Simulation summary

H interstitial near where HfO2 meets the (0001) face of GaN, 0.1 Å into GaN from interface 2, N face (000-1) of GaN against HfO2, bonded to 1 N at charge +1 and to 2 Hf at charge -1; HSE06 (remark: one site in one model; a metastable level; the H stays a proton, with its electrons on the stack's own atoms; this method missed its lab check; includes rebonding); vertical charge transition level above the GaN VBM (charge -1 → 0) -0.13 eV; Franck-Condon relaxation energy in charge state 0 after the vertical transition from -1 2.13 eV; ΔQ (0/-1) 8.0 amu^½ Å
Ga vacancy (V_Ga) near the heterojunction of pseudomorphic Al0.25Ga0.75N with GaN(0001), 3.5-Å depth in Al0.25Ga0.75N relative to interface 2, where Al0.25Ga0.75N meets the (000-1) N-face of GaN, 4 bonds to N; HSE06 (remark: one site in one model; a metastable level; the defect moves or rebonds away from this site; includes a wider rearrangement of the stack; a broken-symmetry spin state; this method missed its lab check; includes rebonding); vertical charge transition level above the GaN VBM (charge +2 → +1) 2.62 eV; Franck-Condon relaxation energy in charge state +1 after the vertical transition from +2 2.11 eV; ΔQ (+2/+1) 10.8 amu^½ Å
a Ga vacancy near the interface of pseudomorphic Al0.5Ga0.5N on GaN(0001), 1.0 Å into the GaN from interface 1, the Ga face, (0001), of GaN against Al0.5Ga0.5N, at a site bonded to 4 N; HSE06 (remark: one site in one model; this method missed its lab check); vertical charge transition level above the GaN VBM (charge 0 → -1) 1.85 eV; Franck-Condon relaxation energy in charge state -1 after the vertical transition from 0 0.48 eV; vertical charge transition level above the GaN VBM (charge -1 → 0) 0.85 eV; Franck-Condon relaxation energy in charge state 0 after the vertical transition from -1 0.52 eV; ΔQ (0/-1) 1.7 amu^½ Å
an N vacancy near the interface of Al2SiO5 on GaN(0001), 4.1 Å into the GaN from interface 1, the Ga face, (0001), of GaN against Al2SiO5, at a site bonded to 4 Ga; HSE06 (remark: one site in one model; this method missed its lab check); vertical charge transition level above the GaN VBM (charge +1 → 0) 3.63 eV; Franck-Condon relaxation energy in charge state 0 after the vertical transition from +1 0.68 eV; vertical charge transition level above the GaN VBM (charge 0 → +1) 2.14 eV; Franck-Condon relaxation energy in charge state +1 after the vertical transition from 0 0.81 eV; ΔQ (+1/0) 3.4 amu^½ Å